First-principles data

Compound	System	Theory	Remark	Result
charge-neutral 180° domain wall in single-layer PbGeS2 of the SnS type, Ge and S above and Pb and S below	started on a row with a lower metal, two walls per 10 cells	r²SCAN+rVV10	not checked against measurements; the wall may be at a saddle, and functionals differ widely	domain-wall energy per unit length (negative when stripes are favoured) 70.46 meV/Å; wall width (steepest-slope definition, between rows) 3.7 Å; polar displacement ratio u_max/u0 (peak between walls over uniform layer) 1.06
uncharged 180° domain wall in an SnS-type monolayer of Pb2SeTe (Pb and Se above, Pb and Te below)	periodic array of walls, two per 10 cells, starting from a row with the metal above	r²SCAN+rVV10	not checked against measurements; the wall may be at a saddle, and functionals differ widely	domain-wall energy per unit length (negative when stripes are favoured) 7.25 meV/Å; wall width (steepest-slope definition, between rows) 11.2 Å; polar displacement ratio u_max/u0 (peak between walls over uniform layer) 0.96
an uncharged 180° domain wall in an SnS-type monolayer of PbGeTe2 (Ge and Te above, Pb and Te below)	started on a row with an upper metal, two walls per 6 cells	DFT-PBEsol	not checked against measurements; the wall may be at a saddle, and functionals differ widely	domain-wall energy per unit length (negative when stripes are favoured) 26.55 meV/Å; polar displacement ratio u_max/u0 (peak between walls over uniform layer) 0.96